compound	symmetry	case	theory	remark	result
wurtzite AlN with Mg on 25% of the cation sites and Zr on 25% of the cation sites	-	stress-free, one quasi-random Al24Mg12Zr12N48 cell, uniform polarization reversal through the layered hexagonal structure	PBEsol	not checked against measurements	transition-state energy for polarization switching, relative to the initial polar state 23.3 meV per formula unit; relative energy of the reversed state (initial state = 0, dopants not redistributed) -3.2 meV per formula unit; ferroelectric polarization Ps along c, half of the total reversal 2P_s 95.3 μC cm⁻²
the reaction SiClOC(CH3)(CHC(CH3)(O))* → acac* + SiCl* on Ru/Si-terminated CsCl-type RuSi(110)	-	acac: acetylacetonate	harmonic transition-state theory on rev-vdW-DF2	this method missed its lab check on barriers; no saddle was found on the path	lg(k_fwd/s⁻¹) at 200 °C 6.9; lg(k_fwd/s⁻¹) at 300 °C 8.2; lg(k_fwd/s⁻¹) at 400 °C 9.1; log10 of the reverse rate coefficient in s⁻¹ per surface site at 300 °C, for unit coverages of the reacting species 12.0
an adlayer of CH3C on Hf/N-terminated HfN(100)	-	1.03 nm² cell	optB88-vdW//rev-vdW-DF2	not checked against measurements; the program warned about an electronic state	mean energy of formation per adsorbate from CH4(g) and H2(g) at 6.8 per nm² 2.75 eV; mean energy of formation per adsorbate from CH4(g) and H2(g) at 7.8 per nm² 2.83 eV; mean energy of formation per adsorbate from CH4(g) and H2(g) at 8.8 per nm² 2.92 eV; mean energy of formation per adsorbate from CH4(g) and H2(g) at 9.7 per nm² 3.07 eV
dried amorphous SiO2, with strained, exposed Si and 1.4 free OH per nm²	-	reaction O-H* + Ru(tmm)(CO)3 → O-Ru(CO)3(tmm·H)* (Ru(tmm)(CO)3 = tricarbonyl(trimethylenemethane)ruthenium) at a full inhibitor layer of aniline (bound by aniline → C6H6N* + H*; 1.4 per nm²), less one molecule per cell,, 1.45 nm² cell	HSE06-D3(BJ)//r²SCAN+rVV10	not checked against measurements; one patch of a glass that a learned potential made; the slab has a lower form	ETS relative to the separated reactants 0.42 eV; activation energy from the adsorbed state 1.15 eV; inhibitor-induced shift in transition-state energy (inhibited minus uninhibited surface, each at its best site) 0.22 eV; reaction energy from the separated reactants to the adsorbed products -0.89 eV
4H-SiC	P63mc	B migration by the interstitial mechanism, path: the lowest for long-range travel within one plane, charge +3	r2SCAN	not checked against measurements	barrier height for migration 1.38 eV
the gas-phase reaction Al(CH3CH(CH3)O)(CH3)2 + cyclo[OSiH2OSiH2OSiH2] → Al(OSiH2OSiH2OSiH2CH3)(CH3CH(CH3)O)(CH3)	-	second reactant: a molecular model of a siloxane ring of three Si; surface modeled: silica	transition-state theory with Eckart tunneling on PBE0-D3(BJ)//ωB97X-D3(BJ)	not checked against measurements	log10 k_HPL at 100 °C (k in cm³/molecule/s) -20.0; log10 k_HPL at 200 °C (k in cm³/molecule/s) -19.3; log10 k_HPL at 300 °C (k in cm³/molecule/s) -18.8; log10 k_HPL at 400 °C (k in cm³/molecule/s) -18.4
free-standing (100) slab of polar orthorhombic (Pca21) HfO2 with 8 cation layers	-	polar c direction, relaxed lateral lattice parameters, as-cut area basis, both faces bare	r²SCAN+rVV10	not checked against measurements	mean cation–O bond length for 2-coordinate O at the surface 1.99 angstrom; average Bader charge of 2-fold coordinated surface O -1.25 e; mean cation–O bond length for 3-coordinate O at the surface 2.08 angstrom; average Bader charge of 3-fold coordinated surface O -1.32 e; mean cation–O bond length for 4-coordinate O at the surface 2.20 angstrom; average Bader charge of 4-fold coordinated surface O -1.35 e
gaseous BiCl2	-	-	PBE0-D3(BJ)	-	permanent dipole moment 3.56 D; E_HOMO -6.25 eV; calculated E_LUMO − E_HOMO 2.89 eV; zero-point energy (ZPE) 4.7 kJ mol⁻¹; standard absolute molar entropy, 298 K 319 J/(mol K); strongest IR band position (harmonic) 327 cm-1
gaseous InCl(NMe3)	-	name: chloro(trimethylamine)indium	binary-encounter-Bethe (BEB) theory on Hartree-Fock orbitals with an ωB97M-V threshold	not checked against measurements	total cross section for ionization by electron impact at 10 eV 0.515 Å²; total cross section for ionization by electron impact at 12 eV 1.37 Å²; total cross section for ionization by electron impact at 15 eV 3.23 Å²; total cross section for ionization by electron impact at 20 eV 6.94 Å²; total cross section for ionization by electron impact at 30 eV 12.2 Å²; total cross section for ionization by electron impact at 50 eV 16.8 Å²
TaN (tantalum nitride)	P-6m2	WC structure, uniaxial tensile stress along [2-1-10] superimposed on a constant 2 GPa hydrostatic tension, stress and strain measured from the hydrostatically prestressed state	r2SCAN	-	true stress σ at a tensile strain of 1% 5.68 GPa; true stress σ at a tensile strain of 2.5% 13.7 GPa; true stress σ at a tensile strain of 5% 26.1 GPa; true stress σ at a tensile strain of 7.5% 36.2 GPa; true stress σ at a tensile strain of 10% 44.7 GPa; true stress σ at a tensile strain of 12.5% 51.6 GPa
Cu at the Σ5 (001) twist grain boundary in fcc Rh	-	one solute atom per 0.72 nm²	r2SCAN	this method missed its lab check	segregation energy at the preferred site with respect to the substitutional position in bulk Rh (negative = exothermic) -0.21 eV
gas-phase reaction LaCp2(SiH3) → LaCp2 + SiH3	-	-	CCSD(T)//PBE0-D3(BJ)	not checked against measurements; a large T1 diagnostic	bond dissociation energy at 298 K (as an enthalpy) 261.3 kJ mol⁻¹
metathesis reaction RhCl(PF3)2 + SiH2Cl2 → RhH(PF3)2 + SiHCl3 in the gas phase	-	-	ωB97X-D3(BJ)	-	Rh–Cl bond distance (reacting bond, first reactant) 2.26 angstrom; MBO of the reacting Rh–Cl bond in reactant 1 0.86; Hirshfeld partial charge on the Rh atom of the first reactant 0.13 e; R_Si–H (reacting bond in reactant 2) 1.47 angstrom; Mayer bond order of the reacting Si-H bond in the second reactant 0.94; Si Hirshfeld charge (reactant 2) 0.35 e
alpha-SnO	-	Pd in an interstitial position, optimal growth conditions for doping, Pd at -1.1 eV on a chemical-potential scale where the pure element is 0	r²SCAN+rVV10 with HSE06 band edges	an unsure finite-size correction; a lower state may be missing; the defect may not keep this charge in a larger cell; not checked against measurements	defect formation energy ΔHD,q (q = +1, EF = EV) 2.71 eV
perovskite polymorph of LaAlO3	-	(110) epitaxial film at a biaxial misfit strain of 0%, C2/c phase, pseudocubic axes chosen so that a ≤ b	LDA	the same calculation in r2SCAN+rVV10 missed its lab check; its symmetry isn't settled; r2SCAN+rVV10 missed a lab check of how strain shifts anatase's soft mode	frequency of the soft mode polarized along a 171 cm-1; frequency of the b-polarised soft phonon 171 cm-1; soft-mode frequency along the c axis 171 cm-1; proportion of the ionic dielectric response along a arising from the soft phonon 0.31; fraction of the b-axis ionic permittivity due to the soft mode 0.31; relative weight of the soft mode in the phonon part of the permittivity (E ∥ c) 0.28
one Sr atom on a perfect, vacancy-free 1H-MoS2 ML sheet (freestanding)	-	-	RPBE on r²SCAN+rVV10 geometries	not checked against measurements; assumes that the spin changes freely	trans-sheet penetration energy barrier measured from the as-landed position 6.94 eV
hydroxylated m-ZrO2(-111) slab carrying 4.5 bridging OH per nm²	-	reaction O-H* + Hf(NMe2)4 → O-Hf(NMe2)3* + HNMe2 (Hf(NMe2)4 = tetrakis(dimethylamido)hafnium) at a full inhibitor layer of trimethoxy(propyl)silane (bound by Si(nPr)(OMe)3 + H* → SiC5H13O2* + CH4O; 2.3 per nm²), less one molecule per cell,, 1.33 nm² supercell	r²SCAN+rVV10	-	transition-state Bader charge of the reacting H atom 0.57 e; transition-state Bader charge of the reacting Hf atom 2.53 e; transition-state Bader charge of the reacting N atom -1.22 e
AuCu3-type YSn3	-	cell and coordinates from the r²SCAN meta-GGA	HSE06	-	ρλ at constant λ 9.12 ×10⁻¹⁶ Ω m²
gaseous tris(dimethylamino)silane (SiH(NMe2)3)	-	C atom (bonded to 3 H and N; one of 6 alike), isolated molecule	r²SCAN on r²SCAN+rVV10 geometries	-	C Bader charge (ground state) 0.52 e; net Bader charge of the core-ionized carbon atom, core-hole charge included -0.74 e; range of initial-state C 1s core-level shifts among like atoms (max − min) 0.09 eV
lacunar spinel GaNb4S8	-	cell and coordinates from the r²SCAN meta-GGA	r²SCAN + Boltzmann transport with a constant relaxation time	this method missed its lab check on Hall coefficients for a constant mean free path	ordinary low-field Hall coefficient RH at 295 K (negative for electrons) -15.3 ×10⁻¹⁰ m³/C
the gas-phase reaction AlCpI2 → AlCp + I2	-	-	RPBE//PBE0-D3(BJ)	the same calculation in ωB97M-V missed its lab check on main-group barriers; the saddle lies below the separated products; a bond opens before this saddle, over an unknown barrier	activation enthalpy of an individual reaction step at 298 K 225.4 kJ mol⁻¹
adsorbed ZnCl2 on Cu(111)	-	-	detailed balance with unit sticking on RPBE//rev-vdW-DF2	the same calculation in rev-vdW-DF2 missed its lab check on binding energies; some starts fell apart, so it may be short-lived	log10 k_des(200 °C) in s⁻¹ 13.1; log10 k_des(300 °C) in s⁻¹ 13.4; log10 k_des(400 °C) in s⁻¹ 13.6
glassy InGaZnO4	-	O atom (bonded to 2 In, 1 Ga and 1 Zn at 1.93 to 2.20 Å), quenched structure 7, no defects	LAK on r²SCAN geometries	such values missed their lab check; a learned potential made the glass	C_Q(¹⁷O) 2.56 MHz
clean TiN (100) facet	-	inhibitor layer of CF3COOH (bound by CF3COOH → C2O2F3* + ½ H2), 1.78 nm² supercell	optB88-vdW//r²SCAN+rVV10	r2SCAN+rVV10 missed its lab check on layers' densities and losses	stepwise reaction energy per added molecule for a coverage increase from 0 to 0.6 molecules/nm² -2.65 eV; stepwise reaction energy per added molecule for a coverage increase from 0.6 to 1.1 molecules/nm² -2.65 eV; stepwise reaction energy per added molecule for a coverage increase from 1.1 to 1.7 molecules/nm² -2.52 eV; stepwise reaction energy per added molecule for a coverage increase from 1.7 to 2.2 molecules/nm² -2.67 eV; stepwise reaction energy per added molecule for a coverage increase from 2.2 to 3.4 molecules/nm² -2.59 eV; stepwise reaction energy per added molecule for a coverage increase from 3.4 to 3.9 molecules/nm² -2.50 eV
clean (110)-oriented RuAl surface	-	C atom (bonded to 3 H and B) of intact adsorbed BMe3, coverage = 1.00/nm2	r²SCAN ΔSCF on r²SCAN+rVV10 geometries	not checked against measurements	core-level C 1s binding-energy shift (relative to C bonded to 3 H and B in gaseous BMe3, after adding the adsorbate-free surface's work function) -1.77 eV; initial-state part of the C 1s shift (relative to C bonded to 3 H and B in gaseous BMe3, after adding the adsorbate-free surface's work function) 1.09 eV; final-state (screening) part of the C 1s shift (relative to C bonded to 3 H and B in gaseous BMe3, after adding the adsorbate-free surface's work function) -2.86 eV
surface reaction N(CH3)2(ads) + NH3(ads) → HN(CH3)2(ads) + NH2(ads) on Mo(111)	-	-	rev-vdW-DF2	-	d(N–H) at the transition state for the bond being cleaved 1.28 angstrom; d(N–H) at the transition state for the incipient bond 1.35 angstrom; imaginary frequency of the transition state (magnitude, rigid slab) 1114 cm-1; Bader charge on the adsorbate in the transition state (net) -0.54 e; zero-point vibrational energy correction to the forward reaction barrier -0.10 eV
TiC (titanium carbide)	Fm-3m	(311) face, Ti termination, C site 1.72 Å deeper than the outermost atom, 15.7 Å slab with C-terminated back face, cleaved at a 0.65 Å interplanar gap, geometry optimized with 1×1 periodicity	r2SCAN	may depend on the slab's thickness; r2SCAN probably overstates the clean faces' magnetism	outward displacement from the ideal bulk position 0.07 angstrom; lateral atomic relaxation from the bulk-truncated position 0.01 angstrom; net Bader charge -1.90 e; shortest C-Ti interatomic distance 2.011 angstrom; atomic magnetic moment 0.02 Bohr magnetons
Ru (0001), bare	-	tetrakis(dimethylamido)hafnium adsorbed on a full inhibitor layer of ethanethiol (bound by EtSH → C2H5S* + ½ H2; 6.3 per nm²), 1.57 nm² supercell	rev-vdW-DF2//r²SCAN+rVV10	not checked against measurements	E_ads of the molecule (negative = bound) -0.49 eV
gas-phase dissociation c-C3H6 → C3H5 (SMILES [CH]1CC1) + H	-	parent molecule: cyclopropane	B2GP-PLYP-D3(BJ)//ωB97X-D3(BJ)	not checked against measurements	BDE at 0 K 4.53 eV
CoCl2 (10-14) surface	-	ligand transfer Cl* + Zn(C2H5)2 → C2H5* + ZnCl(C2H5), which hands C2H5 to a top Co atom (originally bonded to 5 Cl), 1.49 nm² surface cell	r²SCAN+rVV10	not checked against measurements; its electronic state is in doubt	overall reaction energy, separated reactants to separated products 0.81 eV; reaction energy before product desorption, relative to the separated reactants -0.49 eV; desorption energy of the product molecule 1.30 eV
near-interface O vacancy with both H and F added, for a-Al2O3 on a-InGaZnO4	-	0.4 Å into the a-Al2O3 from interface 2	HSE06	one site in one model	M_tot (spin) for charge state +2 0.00 Bohr magnetons
second intermediate in the aqueous cleavage of the Si-F bond of SiH2(SiH3)-F (a cluster model of silicon after a halogen's etch) by water	-	3 further explicit waters, in pure water, associative path; at this point: adduct	B3LYP-D4/C-PCM	-	d(Si–F) for the bond to the leaving group 1.774 angstrom; new Si–O bond length 1.889 angstrom; angle of the new bond relative to the bond to the leaving group 176 deg